First-principles data

[DFT-r2SCAN] CdIn2GeN4 (Pmn21), anion: N: hydrolysis reaction energy ΔE for NH3 generation = -0.93 eV per H₂O
[DFT-r2SCAN] Ti5MoN6 (C2/m), anion: N: hydrolysis reaction energy ΔE for NH3 generation = -0.99 eV per H₂O
[DFT-r2SCAN] Hf3Zr2N4 (C2/m), anion: N: hydrolysis reaction energy ΔE for NH3 generation = -2.82 eV per H₂O